B2GP-PLYP-D3(BJ)//ωB97X-D3(BJ) run on gas-phase ion-pair dissociation e⁻ + ClCN → CCl⁻ + N⁺ + e⁻, parent molecule: cyanogen chloride (remark: not checked against measurements) finished: 0 K thermochemical threshold energy = 21.23 eV
LDA + Kubo-Greenwood on PBEsol geometries run on W2N in I41/amd, randomly placed Si atoms on W sites, 6.2 per 100 lattice sites, or 9% of the W sites, atoms at rest, averaged over directions (remark: not checked against measurements; many defects may have changed form on relaxing) finished: ρ_res = 113 uOhm cm, ratio of residual resistivity ρ_0 to defect content = 18 μΩ cm per % of sites
RPBE run on B impurity at the coincidence-matched Ru(0001)/Ta(110) (bcc) heterointerface, one solute atom per 0.76 nm², matched at 6:5 surface cells, rotated by 19.5°, Ta strained by 0.2% and -1.8% (remark: not checked against measurements; an idealized interface, with no sites tried inside the Ta) finished: E_seg at the most stable segregation site, relative to an interstitial site in bulk Ru (negative if bound) = -1.04 eV
HSE06 run on C_S defect in a free-standing 1T-SnS2 monolayer (remark: such sites, shapes and spins missed their lab check) finished: total spin magnetization for charge state +1 = 1 Bohr magnetons, nearest-neighbour C–S distance in charge state +1 = 1.81 Å, Bader partial charge on the C atom, cell charge +1 = -0.80 e, total spin magnetization for charge state 0 = 0.0 Bohr magnetons, nearest-neighbour C–S distance in charge state 0 = 1.87 Å, Bader partial charge on the C atom, cell charge 0 = -1.02 e
PBEsol on HSE06 geometries run on model of the nitrided SiO2–4H-SiC(11-20) interface, model's 60 O atoms bonded to two Si in the amorphous SiO2 in a stack (remark: atoms' shifts narrowly missed their lab check; one small model of the interface) finished: average initial-state O 1s core-level shift relative to the mean binding energy inside the amorphous SiO2 = 0.01 eV, initial-state O 1s XPS shift (minimum, referenced to the average peak position inside the amorphous SiO2 film) = -0.22 eV, highest initial-state contribution to the oxygen 1s binding-energy shift relative to the mean line inside the a-SiO2 = 0.31 eV
HSE06 on r2SCAN geometries run on amorphous InGaZnO4 of low density (4.75 g/cm³), Zn atom (bonded to 4 O; 3.93 Å from the defect) at an O vacancy holding two H (charge 0; as two H on metals; the missing O was bonded to 2 In, 1 Ga and 1 Zn; nearest metals Zn at 2.0 Å, Ga at 2.4 Å, In at 2.5 Å, In at 2.5 Å and Ga at 3.3 Å) (remark: such values missed their lab check; a learned potential made the glass; the sign means little, as η is near 1) finished: C_Q (e²qQ/h) of ⁶⁷Zn = -5.9 MHz
r²SCAN run on polar o-HfO2 with 6.25% of the cations replaced by Ce, (001) film at +1% biaxial strain, one quasi-random Hf30Ce2O64 cell, single domain, axis 1 the long one and 3 along the polarization as counted from fluorite (remark: not checked against measurements) finished: substrate-clamped piezoelectric constant d33,f in the out-of-plane direction = -4.48 pm/V
r²SCAN run on heavily arsenic-doped 3C-SiC (F-43m, doping concentration 3.0×10²¹ cm⁻³, 6.25% Si-site substitution), periodic array of neutral dopants, at the undoped r2SCAN lattice, no spin-orbit coupling (remark: not checked against measurements) finished: v_doped/v_undoped (band velocity at the Fermi surface, supercell folding corrected) = 0.97, spectral weight of the unfolded band at the Fermi surface = 99 %, As character of the band at the Fermi surface = 8.2 %, pre-doping band weight on the replaced atom at E_F = 4.7 %
HSE06 run on S_W in freestanding 1L WS2 (2H phase, biaxial strain ε = +2%) (remark: such sites, shapes and spins missed their lab check) finished: total spin magnetization for charge state +1 = 1 Bohr magnetons, total spin magnetization for charge state 0 = 0.0 Bohr magnetons, total spin magnetization for charge state -1 = 1 Bohr magnetons
HSE06 run on cristobalite-like GeSe2 in I-42d, P on Ge's site (remark: the host's gap may be too narrow; this method missed its lab check) finished: (+/−) charge transition level above the VBM = 1.62 eV, (+/−) charge transition level below the CBM = 0.85 eV
r2SCAN + T-matrix and Boltzmann transport run on β-Ga2O3, Ca(Ga), octahedral Ga site, charge -1, no free-carrier scattering, averaged over directions (remark: this method missed its lab check on dopants that give free carriers; the defect's scattering is probably a little low) finished: lattice thermal conductivity κ_L (300 K, 1e17 defects/cm³) = 18.7 W m-1 K-1, lattice component of the thermal conductivity at 300 K with 1 × 10¹⁸ defects per cm³ = 18.7 W m-1 K-1, lattice thermal conductivity κ_l (300 K, 1e19 defects/cm³) = 18.5 W m-1 K-1, κ_ph (T = 300 K, N_def = 1 × 10²⁰ cm⁻³) = 16.6 W m-1 K-1, lattice part of the thermal conductivity at 300 K with 1 × 10²¹ defects per cm³ = 10.5 W m-1 K-1
transition-state theory on r2SCAN+rVV10 run on bare NiSi(010) surface, indexed in Pnma with b as the shortest axis, tricarbonyl(trimethylenemethane)ruthenium adsorbed, 1.13 nm² cell (remark: not checked against measurements; a lower, reacted state exists; the adsorbed molecule has a nearly broken bond; the slab has a lower form) finished: molecular desorption activation energy from the local Arrhenius slope at 250 °C = 1.94 eV, log10 of the pre-exponential factor for molecular desorption in s⁻¹ at 250 °C = 19.5, log10 k_des (k_des in s⁻¹) for desorption of the intact molecule at 150 °C = -3.7, log10 k_des (k_des in s⁻¹) for desorption of the intact molecule at 250 °C = 0.7, log10 k_des (k_des in s⁻¹) for desorption of the intact molecule at 350 °C = 3.7, log10 k_des (k_des in s⁻¹) for desorption of the intact molecule at 450 °C = 5.9
a collision-limit estimate on r2SCAN-D4//PBE0-D3(BJ) run on the gas-phase reaction Ge(NMe2)3(OiPr) → Ge(NMe2)2(OiPr) + NMe2 (remark: not checked against measurements) finished: upper bound on log10(k∞/s⁻¹) at 200 °C = -8.6, upper bound on log10(k∞/s⁻¹) at 300 °C = -3.5, upper bound on log10(k∞/s⁻¹) at 400 °C = 0.1
HSE06 (partly with r2SCAN force constants) + T-matrix and Boltzmann transport run on wurtzite GaN in P63mc, P on N's site, neutral, 1e20 defects/cm³, averaged over directions (remark: the same calculation in r2SCAN missed its lab check) finished: phonon thermal conductivity k_ph at 300 K for a Casimir length of 20 nm = 17.9 W m-1 K-1, phonon thermal conductivity k_ph at 300 K for a Casimir length of 100 nm = 42.4 W m-1 K-1, phonon thermal conductivity k_ph at 300 K for a Casimir length of 1000 nm = 90.3 W m-1 K-1
unimolecular rate theory on r2SCAN-D4//PBE0-D3(BJ) run on gaseous cyclo[C(CH3)CH2CH2CHCHCH], 10 Pa in 100 Pa of N2 (remark: the same calculation in ωB97M-V missed its lab check on main-group rates; faster routes may be missing) finished: upper bound on the total one-step unimolecular decomposition rate constant, as log10(k/s⁻¹), at 100 °C = -23.1, upper bound on the total one-step unimolecular decomposition rate constant, as log10(k/s⁻¹), at 200 °C = -14.7, upper bound on the total one-step unimolecular decomposition rate constant, as log10(k/s⁻¹), at 300 °C = -9.2, upper bound on the total one-step unimolecular decomposition rate constant, as log10(k/s⁻¹), at 400 °C = -5.3, lower-limit temperature for total one-step unimolecular decomposition at 0.01 s⁻¹ = 515 °C
optB88-vdW//rev-vdW-DF2 run on Cu(CH3N(CH3)CH2C(CH3)O)(dmap) adsorbed on Cu(111), dmap: 1-dimethylamino-2-propoxide (remark: the same calculation in rev-vdW-DF2 missed its lab check) finished: formation energy w.r.t. Cu(s) + CH4(g) + H2O(g) + NH3(g) + H2(g) = 8.15 eV
r²SCAN run on asymmetric 105° grain boundary (-1 -7 0)/(0 0 1) in C49 ZrSi2 finished: largest void radius, taken to atomic centers with no atomic radius subtracted = 2.45 Å
r2SCAN on PBEsol geometries run on HfSi2 in Cmcm, random substitution of silicon by hafnium, 5.9 per 100 lattice sites, or 9% of the Si sites (remark: many defects may have changed form on relaxing; a cell changed shape, which a film might not allow) finished: Fermi-level DOS per atom = 0.29 states/(eV atom)
RPBE//rev-vdW-DF2 run on the reaction SiBrCH3* → CH3* + SiBr* on Si-terminated TiSi(210) (axes b < c < a) finished: activation energy (E_a) relative to the adsorbed reactant state = 1.44 eV
harmonic transition-state theory on r2SCAN+rVV10//rev-vdW-DF2 run on Cl-loss step CH3Cl* → CH3* + Cl* on the ScSi(010) slab (Sc/Si-terminated, bulk cell edges c < a < b) (remark: the same calculation in rev-vdW-DF2 missed its lab check on barriers) finished: log₁₀ of the surface reaction probability per collision from the gas phase at 300 °C = 0.0
RPBE + defect scattering theory run on AlRu in Pm-3m, Ar(Al) (remark: not checked against measurements; may not be converged with the cell's size) finished: Δρ_0/c in the dilute limit = 1.70 μΩ cm per at.%
rev-vdW-DF2 run on adsorbed atomic silicon on Si-terminated TaSi2(10-12), 1.53 nm² cell finished: Φ(θ = 0.7 nm⁻²) = 5.01 eV, average QTAIM (Bader) charge per adsorbate at 0.7 nm⁻² = 0.05 e, Φ(θ = 3.9 nm⁻²) = 5.02 eV, average QTAIM (Bader) charge per adsorbate at 3.9 nm⁻² = -0.09 e, Φ(θ = 5.9 nm⁻²) = 4.92 eV, average QTAIM (Bader) charge per adsorbate at 5.9 nm⁻² = -0.10 e
r2SCAN-D4//PBE0-D3(BJ) run on gas-phase reaction CH3C(CH2)OH → CH2CCH2 + H2O (remark: the same calculation in ωB97M-V missed its lab check on main-group barriers) finished: single-step activation enthalpy at 298 K = 314.0 kJ mol⁻¹
HSE06-D3(BJ)//r2SCAN+rVV10 run on clean Si(001)-(2×1) surface, ε_xx = ε_yy = −3.0%, reaction PH3(g) → PH2* + H* (dissociative adsorption) at the two atoms of one dimer (bare Si and bare Si), 2.22 nm² cell (remark: not checked against measurements) finished: adsorption energy prior to reaction, negative for binding = -1.47 eV, energy of reaction, from isolated reactants to product = -2.38 eV
HSE06 on r2SCAN+rVV10 geometries run on bilayer of H-WSTe (S-W-Te from the bottom) on MoSe2 in AbA BcB stacking, sites lettered from the bottom, anions in capitals, strained to a common lattice (remark: not checked against measurements) finished: E_VBM(Γ) − E_vac (top side) = -4.002 eV, VBM weight on layer 1 from the bottom = 50 %, VBM weight on layer 2 from the bottom = 50 %, conduction band minimum at 0.56 of the way along Γ–K relative to the top vacuum level = -2.859 eV, layer 1 character of the conduction-band minimum (bottom layer = 1) = 5 %, layer 2 character of the conduction-band minimum (bottom layer = 1) = 95 %
r2SCAN-D4//ωB97X-D3(BJ) run on the gas-phase silylation Ni(CH2CHCH2)Cp + SiH4 → Ni(SiH3)Cp + CH3CHCH2 (remark: not checked against measurements; the saddle lies below the separated products; part of the path wasn't followed, so the barrier may be higher) finished: enthalpic barrier at 298 K from infinitely separated reactants along the singlet reaction path = 60.5 kJ mol⁻¹
vdW-DF2 run on AlCl3/Au(111), clean surface, coverage 0.86 per nm², intact (remark: the real surface's reconstruction is left out) finished: shortest Al_ads–Au_surf bond distance = 2.63 Å
r2SCAN-D4//ωB97X-D3(BJ) run on ion-pair production in the gas phase (e + Ru(NH2)2 → Ru(NH2)⁺ + NH2⁻ + e) (remark: not checked against measurements; a ground state's spin is unsure) finished: 0 K thermochemical threshold energy = 9.93 eV
rev-vdW-DF2 run on solid In(Me)3, molecular crystal, space group P42/n, 8 formula units per primitive cell (remark: the crystal has an imaginary mode) finished: density = 2.010 g/cm³, lattice constant a = 12.924 Å, lattice constant c = 6.328 Å, lowest Γ-point optical phonon wavenumber = 9 cm-1
rev-vdW-DF2//r2SCAN+rVV10 run on restructured, hydroxylated h-La2O3(0001) surface bearing OH, after OH-to-Cl exchange at 5.0 sites per nm², reaction OH(surface) + 1/2 Cl2(g) → Cl(surface) + 1/2 O2(g) + 1/2 H2(g), 1.20 nm² cell (remark: not checked against measurements; a rebuilt layer, which a real surface needn't reach) finished: cumulative average reaction energy up to this coverage, starting from zero = 0.67 eV
transition-state theory on r2SCAN+rVV10 run on bare W(110), reaction HfCp(NMe2)3 → C11H22HfN3* + H* (by C-H scission; HfCp(NMe2)3 = (cyclopentadienyl)tris(dimethylamido)hafnium) at a full inhibitor layer of HCOOH (bound by HCOOH → CHO2* + ½ H2; 7.4 per nm²), less one molecule per cell,, 1.48 nm² cell, gas at 10 Pa (remark: not checked against measurements; a product has no bond to the surface, and might desorb; assumes that the H is carried off; with estimated vibrations) finished: log10 of the net rate per site in s⁻¹ at 150 °C, ignoring competing reactions = -5.7, log10 of the net rate per site in s⁻¹ at 250 °C, ignoring competing reactions = -6.0, log10 of the net rate per site in s⁻¹ at 350 °C, ignoring competing reactions = -6.1
r²SCAN run on calcium- and titanium-codoped wurtzite Al0.75Sc0.25N, with 8.33% and 8.33% of cation sites occupied, respectively, stress-free, one quasi-random Al28Sc12Ti4Ca4N48 cell, single domain (remark: not checked against measurements) finished: piezoelectric tensor component e33 = 2.29 C/m², piezoelectric tensor component e31 = -0.62 C/m², piezoelectric tensor component e15 = -0.24 C/m², clamped-film piezoelectric coefficient e31,f = -2.01 C/m²